Simulation summary

antiferrodistortive strontium titanate, substitutional Tc impurity at the Ti site (Tc_Ti), charge 0, spin 3/2, about C1 symmetry, nucleus: Ti with 6 O at 1.88 to 2.05 Å, 3.9 Å from the atom with the most spin, mean of 3 alike
functional: PBEsol on HSE06 geometries
remark: hardly checked against measurements for such a metal; some of the distortion may be the host's own
isotropic ⁴⁷Ti hyperfine coupling a: 1.11 MHz
axial ⁴⁷Ti hyperfine coupling b (A∥ = a + 2b): -0.13 MHz

baddeleyite-type hafnium oxide, interstitial Li atom next to a substitutional Ti impurity at the Hf site (Liᵢ–Ti_Hf), charge -1, spin 1, about C1 symmetry, nucleus: Ti with 7 O at 2.09 to 2.38 Å and 1 Li at 2.31 Å, part of the defect and with the most spin
functional: PBEsol on HSE06 geometries
remark: transition-metal guests' couplings missed their lab check; much of the isotropic part may be the PAW potential's error; the orbital term is left out, and may be large
isotropic ⁴⁷Ti hyperfine coupling a: 27.2 MHz